* CsTi3W6Si18N36 (P-6m2): r2SCAN rigidity modulus 42 GPa, Young's modulus 107 GPa
* VP2O6 (C2/c): r2SCAN rigidity modulus 56 GPa, Young's modulus 139 GPa
* HfBaP2 (R-3m): r2SCAN rigidity modulus 49 GPa, Young's modulus 120 GPa
* CsSc4Ir12Be2Ge2 (I4/mmm): r2SCAN rigidity modulus 61 GPa, Young's modulus 153 GPa
* ZrMoCo2Si2 (Pmn21): r²SCAN+rVV10 rigidity modulus 130 GPa, Young's modulus 326 GPa
* HgU2O16Se3 (P-1): r²SCAN+rVV10 rigidity modulus 18 GPa, Young's modulus 45 GPa
* Ta5Ti16LiC14O9 (Cm): r2SCAN rigidity modulus 88 GPa, Young's modulus 219 GPa
* Sn3LiNaO7 (P-1): r²SCAN+rVV10 rigidity modulus 43 GPa, Young's modulus 105 GPa
* Ta4MnAg5Cs10Te20 (C2/c): r²SCAN+rVV10 rigidity modulus 5 GPa, Young's modulus 13 GPa
* ZnCuNi6N2 (Pm-3m): r2SCAN rigidity modulus 67 GPa, Young's modulus 183 GPa
* pyrochlore Ti2Lu2O7: r2SCAN rigidity modulus 112 GPa, Young's modulus 284 GPa
* MoK3O5 (P63mc): r²SCAN+U rigidity modulus 14 GPa, Young's modulus 35 GPa
* Pd4Sr3H12 (P4/mmm): r2SCAN rigidity modulus 43 GPa, Young's modulus 109 GPa
* TaUN3 (Pnma): r2SCAN rigidity modulus 128 GPa, Young's modulus 326 GPa
* VTaRhO6 (P42nm): r²SCAN+U rigidity modulus 105 GPa, Young's modulus 277 GPa
* ZnLu2Se4 (P-3m1): r²SCAN+rVV10 rigidity modulus 30 GPa, Young's modulus 79 GPa
* ZrSiP (P4/nmm): r2SCAN rigidity modulus 69 GPa, Young's modulus 176 GPa
* Nb2MoC3 (P-3m1): r2SCAN rigidity modulus 199 GPa, Young's modulus 496 GPa
* AgReTaTi (P4/nmm): r2SCAN rigidity modulus 94 GPa, Young's modulus 243 GPa
* BaVO2(PO4) (P21/c): r2SCAN rigidity modulus 34 GPa, Young's modulus 87 GPa
* PbGa2O4 (Ama2): r2SCAN rigidity modulus 34 GPa, Young's modulus 88 GPa
* NaPd7 (P63/mmc): r2SCAN rigidity modulus 51 GPa, Young's modulus 137 GPa
* Ge (P43212): r2SCAN rigidity modulus 55 GPa, Young's modulus 127 GPa [lab value: Ge (Fd-3m): shear modulus 54.8 GPa, Young's modulus 132 GPa]
* 6H-GaAs (P63mc): r2SCAN rigidity modulus 48 GPa, Young's modulus 117 GPa [lab value: GaAs (F-43m): Young's modulus 116 GPa; GaAs (phase not stated): shear modulus 46.6 GPa (isotropic average)]